Q: What does r2SCAN meta-GGA give for the lithium vanadium oxide Li₃VO₄ (Pnma) (under uniaxial strain of -3% in the [001] direction)?
A: The energy relative to the unstrained structure is 2.207 meV/atom and the axial stress under uniaxial loading (tensile positive) is -1.553 GPa.

Q: What does PET-OMat-S (machine-learned potential) give for TiNbO4 (Cmmm) (+1% uniaxial strain along [001])?
A: The energy relative to the unstrained structure is 1.038 meV/atom and the axial stress under uniaxial loading (tensile positive) is 2.788 GPa.

Q: What does CHGNet 0.3.0+D3(BJ) (machine-learned potential) give for Al3NPAs (P3m1) (-0.8% biaxial strain in the (0001) plane) (remark: doubtful: it relaxed to a cell whose proportions differ from the given one's by over 8%)?
A: The energy relative to the unstrained structure is 0.258 meV/atom and the average of the two in-plane principal stresses (tension taken as positive) is -0.373 GPa.

Q: What does Stillinger-Weber (force field) give for the mercury zinc sulfide HgZnS₂ (Cm) (+0.8% biaxial strain parallel to (001))?
A: The energy relative to the unstrained structure is 0.877 meV/atom and the average of the two in-plane principal stresses (tension taken as positive) is 0.779 GPa.

Task: estimate the PET-OMAD-S (machine-learned potential) result for the lithium nickel palladium arsenide Li₄NiPdAs₄ (C2/m) (-1% biaxial strain parallel to (001)).
Answer: energy relative to the unstrained structure 0.719 meV/atom and average of the two in-plane principal stresses (tension taken as positive) -0.704 GPa

Q: What does DFT (PBE) give for the yttrium aluminum nitride YAl₃N₄ (Cmmm) (+3% biaxial strain parallel to (001))?
A: The energy relative to the unstrained structure is 26.76 meV/atom and the average of the two in-plane principal stresses (tension taken as positive) is 13.62 GPa.

Q: What does DFT-LDA give for SnGe₄S₂Se₃ (R3m) (+2% biaxial strain parallel to (101̄0))?
A: The energy relative to the unstrained structure is 4.414 meV/atom and the average of the two in-plane principal stresses (tension taken as positive) is 1.705 GPa.

Task: estimate the SevenNet-l3i5 (machine-learned potential) result for TiSiC₂ (P6₃mc) (under uniaxial strain of -3% in the [11̄00] direction).
Answer: energy relative to the unstrained structure 6.403 meV/atom and axial stress under uniaxial loading (tensile positive) -5.679 GPa

Q: What does PET-OMat-S (machine-learned potential) give for a 2D slab of BiSBr (-0.75% in-plane biaxial strain)?
A: The energy relative to the unstrained structure is 0.818 meV/atom and the mean in-plane 2D stress (positive = tensile) is -0.460 N/m.

Task: estimate the PET-OMAD-S (machine-learned potential) result for fluorite-type LuH₂ (+0.75% biaxial strain parallel to (110)).
Answer: energy relative to the unstrained structure 1.052 meV/atom and average of the two in-plane principal stresses (tension taken as positive) 2.377 GPa

Q: What does MACE-MPA-0 (machine-learned potential) give for the tantalum niobium selenide TaNbSe₅ (Cm) (under uniaxial strain of -3% in the [001] direction)?
A: The energy relative to the unstrained structure is 1.191 meV/atom and the axial stress under uniaxial loading (tensile positive) is -0.303 GPa.

Q: What does MACE-MPA-0+D3(BJ) (machine-learned potential) give for Ga₃Sc₂AlPN₅ (P3) (+1.5% biaxial strain parallel to (112̄0))?
A: The energy relative to the unstrained structure is 3.474 meV/atom and the average of the two in-plane principal stresses (tension taken as positive) is 2.816 GPa.